{"compound": "SrZn2O3", "space_group": "Cmc2_1, orthorhombic", "method": "DFT (r2SCAN)", "magnetization M [μB/atom]": 0.00}
{"compound": "ThNi2H6", "space_group": "P6/mmm, hexagonal", "method": "DFT (r2SCAN)", "K0 [GPa]": 129}
{"compound": "mooihoekite (Cu9Fe9S16)", "method": "PBEsol+DMFT at 600 K with a fixed double counting, paramagnetic", "PM-state E_gap (DMFT) [eV]": 0.0, "largest instantaneous local magnetic moment along one axis from DMFT [μ_B]": 3.14, "largest long-lived local moment of the paramagnet along a single axis from dynamical mean-field theory [μ_B]": 2.97}
{"compound": "LaRhIn", "space_group": "P-62m, hexagonal", "method": "DFT (r2SCAN)", "crystallographic density Dx [g/cm³]": 8.49, "formation energy with respect to competing phases [meV atom⁻¹]": 14, "crystal binding energy relative to isolated atoms [eV atom⁻¹]": 4.73, "D(EF) [per eV per atom]": 0.77}